DFT results

PBEsol ΔSCF on r2SCAN+rVV10 geometries run on fluorinated monoclinic HfO2(-111), with 18.3 F per nm², C atom (bonded to 3 H and C; C-C 1.52 Å) of intact adsorbed Hf(NEtMe)4, coverage 0.76 per nm² (remark: not checked against measurements; the surface is metastable, as it has a lower form; a bond of the surface opens) finished: C 1s core-level shift vs. C bound to 3 H and another C in gas-phase TEMAH = 1.58 eV